DFT results

We ran VASP (PBEsol with hybrid band edges) on GaAs grown in a hydrogen ambient (10^−1 bar, 950 °C, anion share 0.75) with Be at a doping level of 10^20.55 cm⁻³ and given a post-growth anneal at 550 °C and found that its log10 p (cm^-3) is 20.32, its acceptor ionization energy is 0.0202 eV and its supersaturation of the dopant is 0.0370 eV.

When GaAs with Mg impurities at 10^17.2 cm⁻³, grown at 520 °C under conditions corresponding to 0.9 on a scale from anion-poor (0) to anion-rich (1) is calculated with VASP (PBEsol with hybrid band edges), the log10 p (cm^-3) is 17.17, the log10(compensating charge concentration [cm^-3]) is 14.67 and the supersaturation of the dopant is -0.178 eV.

When Ge:Ga ([Ga] = 10^19.8 cm⁻³) grown at 900 °C is calculated with VASP (PBEsol with hybrid band edges), the log10 p (cm^-3) is 19.80 and the acceptor ionization energy is 0.00817 eV.

When SnS with Na impurities at 10^17.5 cm⁻³, grown at 350 °C under conditions corresponding to 1 on a scale from anion-poor (0) to anion-rich (1) is calculated with VASP (PBEsol with hybrid band edges), the log10 p (cm^-3) is 18.62 and the supersaturation of the dopant is -0.474 eV.

When WS2 grown in a hydrogen ambient (10^−3.5 bar, 925 °C, anion share 0.7) with Nb at a doping level of 10^19.5 cm⁻³ and given a post-growth anneal at 425 °C is calculated with VASP (PBEsol with hybrid band edges) (remark: hydrogen from H2 or its compound with the anion, whichever gives it the lower chemical potential), the log10 p (cm^-3) is 18.28, the acceptor ionization energy is 0.186 eV and the supersaturation of the dopant is -0.533 eV.

We ran VASP (PBEsol with hybrid band edges) on ZnTe with Li impurities at 10^17.27 cm⁻³, grown at 800 °C under conditions corresponding to 1 on a scale from anion-poor (0) to anion-rich (1) and found that its log10 p (cm^-3) is 17.42, its log10(compensating charge concentration [cm^-3]) is 15.5, its log10 concentration at the solubility limit (at./cm³) is 20.68 and its supersaturation of the dopant is -0.747 eV.

When CuI, doped with 10^18.5 cm⁻³ Zn, grown at 350 °C with anion share 0.6 is calculated with VASP (PBEsol with hybrid band edges), the log10 p (cm^-3) is 18.92 and the acceptor ionization energy is 0.150 eV.

We ran VASP (PBEsol) on SiC (polytype 4H, dopant Al, dopant concentration 10^20.05/cm³, growth temp. 2100 °C, anion share 1) and found that its log10 p (cm^-3) is 19.48, its acceptor ionization energy is 0.160 eV and its supersaturation of the dopant is -0.564 eV.